DFT results

| crystal | system | method | remark | result |
|---|---|---|---|---|
| clean W(110) surface | dicarbonyl(methylcyclopentadienyl)(nitrosyl)molybdenum adsorbed on a full inhibitor layer of butanethiol (bound by BuSH → C4H9S* + ½ H2; 6.1 per nm²), less one molecule per cell,, 1.48 nm² cell, gas at 10 Pa | transition-state theory on rev-vdW-DF2//r2SCAN+rVV10 | not checked against measurements; it binds more strongly between the inhibitors; the reference layer relaxed to a lower form; with estimated vibrations | log10 of the equilibrium site occupancy (fraction of sites) by the intact molecule at 250 °C, neglecting reactions -9.5 |
| OH-terminated amorphous HfO2 (6.7 OH nm⁻²) | reaction [C5H7O2]* + Hf(MeCp)2Me2 → Me* + [C5H7O2]Hf(MeCp)2Me* (Hf(MeCp)2Me2 = dimethylbis(methylcyclopentadienyl)hafnium) at a full inhibitor layer of acetylacetone (enol) (bound by Hacac + OH* → C5H7O2* + H2O; 3.3 per nm²), less one molecule per cell,, 1.19 nm² cell, gas at 10 Pa | transition-state theory on r2SCAN+rVV10 | not checked against measurements; an unconfirmed saddle; one patch of a glass that a learned potential made; the product can fall back, so it assumes a further step that takes 1 s; with estimated vibrations | log10(r_net / s⁻¹) per site at 150 °C, competing reactions neglected -21.5; log10(r_net / s⁻¹) per site at 250 °C, competing reactions neglected -20.4; log10(r_net / s⁻¹) per site at 350 °C, competing reactions neglected -19.7 |
| bare Cu(111) | reaction C2H5S2* → C2H4S + SH* at a full inhibitor layer of 1,2-ethanedithiol (bound by ethanedithiol → C2H5S2* + ½ H2; 6.1 per nm²), 1.48 nm² cell | r2SCAN+rVV10 | its electronic state is in doubt | Bader charge on the reacting S atom in the transition state -0.70 e; Bader charge on the reacting H atom in the transition state 0.16 e |
| clean Mo(110) surface | reaction MoOF4 → MoOF3* + F* at a full inhibitor layer of acetic acid (bound by AcOH → C2H3O* + O* + ½ H2; 3.9 per nm²), 1.54 nm² cell | rev-vdW-DF2//r2SCAN+rVV10 | not checked against measurements | final-state energy with products adsorbed, relative to reactants at infinite separation -1.15 eV |
| clean TiN(100) | (ethylcyclopentadienyl)(pyrrolyl)ruthenium adsorbed on a full inhibitor layer of acetylacetone (enol) (bound by Hacac → C5H7O2* + ½ H2; 3.4 per nm²), 1.78 nm² cell, gas at 10 Pa | transition-state theory on optB88-vdW//r2SCAN+rVV10 | not checked against measurements; its electronic state is in doubt; with estimated vibrations | log10 of the equilibrium site occupancy (fraction of sites) by the intact molecule at 250 °C, neglecting reactions -7.9 |
| OH-terminated amorphous SiO2 (4.1 OH nm⁻²) | reaction O-H* + CoCp(CO)2 → O-Co(CO)2* + CpH (CoCp(CO)2 = dicarbonyl(cyclopentadienyl)cobalt) at a full inhibitor layer of acetic acid (bound by AcOH + OH* → C2H3O2* + H2O; 3.4 per nm²), less one molecule per cell,, 1.45 nm² cell | HSE06-D3(BJ)//r2SCAN+rVV10 | not checked against measurements; one patch of a glass that a learned potential made; the slab has a lower form | transition-state energy relative to the separated reactants 1.64 eV; reaction barrier from the adsorbed state 2.32 eV; TS energy on the inhibited surface relative to that on the uninhibited surface, each at its best site 0.60 eV; final-state energy with products adsorbed, relative to reactants at infinite separation 0.81 eV; ΔE_rxn (separated reactants → separated products) 1.25 eV |
| clean Ru(0001) surface | reaction HfCl4 → HfCl3* + Cl* at a full inhibitor layer of 1-hexene (bound by BuCHCH2 → C6H11* + ½ H2; 4.4 per nm²), less one molecule per cell,, 1.57 nm² cell, gas at 10 Pa | transition-state theory on optB88-vdW//r2SCAN+rVV10 | not checked against measurements; from a constrained structure, not a true saddle; the inhibitors move aside, over an unknown barrier; the product can fall back, so it assumes a further step that takes 1 s; the top may be a constrained point on the way into the layer; with estimated vibrations | log10(r_net / s⁻¹) per site at 150 °C, competing reactions neglected -2.7; log10(r_net / s⁻¹) per site at 250 °C, competing reactions neglected -4.7; log10(r_net / s⁻¹) per site at 350 °C, competing reactions neglected -6.0 |
| Si(100)-(2×1), with one NH2 and one H on each dimer, and every NH2 on the same side of the row | reaction [C4H9S]* + Hf(NMe2)4 → NMe2* + [C4H9S]Hf(NMe2)3 (Hf(NMe2)4 = tetrakis(dimethylamido)hafnium) at a full inhibitor layer of butanethiol (bound by BuSH + NH2* → C4H9S* + NH3; 3.4 per nm²), 1.18 nm² cell | r2SCAN+rVV10 | not checked against measurements | transition-state energy relative to the separated reactants 1.49 eV; reaction barrier from the adsorbed state 2.14 eV; final-state energy with products adsorbed, relative to reactants at infinite separation -0.95 eV; ΔE_rxn (separated reactants → separated products) -0.01 eV |
| NH2/OH/NH-terminated amorphous Si2N2O (1.7, 3.4 and 3.4 groups/nm², respectively) | reaction N-H* + Ru(dmbd)(CO)3 → N-Ru(CO)3(dmbd·H)* (Ru(dmbd)(CO)3 = tricarbonyl(2,3-dimethylbutadiene)ruthenium), 1.18 nm² cell, gas at 10 Pa | transition-state theory on HSE06-D3(BJ)//r2SCAN+rVV10 | r2SCAN+rVV10 missed its lab check on sticking probabilities; a lower path may exist; its edge-sharing tetrahedra may be unusually reactive; one patch of a glass that a learned potential made; the slab has a lower form; with estimated vibrations | log10 of the first-order rate constant for reaction of the adsorbed species, in s⁻¹, at 250 °C -5.1 |
| amorphous Si3N4 surface with 4.3 NH2 nm⁻² and 4.3 NH nm⁻² | reaction N-H* + Hf(NMe2)4 → N-Hf(NMe2)3* + HNMe2 (Hf(NMe2)4 = tetrakis(dimethylamido)hafnium) at a full inhibitor layer of 1,2-ethanedithiol (bound by ethanedithiol + NH2* → C2H5S2* + NH3; 3.4 per nm²), 1.16 nm² cell, gas at 10 Pa | transition-state theory on optB88-vdW//r2SCAN+rVV10 | not checked against measurements; an unconfirmed saddle; its edge-sharing tetrahedra may be unusually reactive; one patch of a glass that a learned potential made; the reference layer relaxed to a lower form; the separated products may be too high; the slab has a lower form; with estimated vibrations | log10(r_net / s⁻¹) per site at 150 °C, competing reactions neglected -19.6; log10(r_net / s⁻¹) per site at 250 °C, competing reactions neglected -17.1; log10(r_net / s⁻¹) per site at 350 °C, competing reactions neglected -15.4 |
| a-MoO3 surface (4.1 OH nm⁻²) representing the native oxide of molybdenum | reaction C4H9S* + H2 → BuSH + H* at a full inhibitor layer of butanethiol (bound by BuSH + OH* → C4H9S* + H2O; 4.1 per nm²), 1.46 nm² cell, gas at 10 Pa | transition-state theory on HSE06-D3(BJ)//r2SCAN+rVV10 | r2SCAN+rVV10 missed its lab check on layers' densities and losses; one patch of a glass that a learned potential made | log10 of the first-order rate constant for desorption of the gaseous product in s⁻¹ at 250 °C 12.7 |
| OH-terminated amorphous Al2O3 (7.2 OH nm⁻²) | reaction O-H* + Mo(NtBu)2(NMe2)2 → O-Mo(NtBu)2(NMe2)* + HNMe2 (Mo(NtBu)2(NMe2)2 = bis(tert-butylimido)bis(dimethylamido)molybdenum) at a full inhibitor layer of ethanol (bound by EtOH + OH* → C2H5O* + H2O; 5.4 per nm²), less one molecule per cell,, 1.11 nm² cell, gas at 10 Pa | transition-state theory on ωB97M-V//r2SCAN+rVV10 | not checked against measurements; crowded by its periodic images; from a constrained structure, not a true saddle; one patch of a glass that a learned potential made; the slab has a lower form; the top may be a constrained point on the way into the layer; with estimated vibrations | log10(r_net / s⁻¹) per site at 150 °C, competing reactions neglected -20.3; log10(r_net / s⁻¹) per site at 250 °C, competing reactions neglected -17.5; log10(r_net / s⁻¹) per site at 350 °C, competing reactions neglected -15.6 |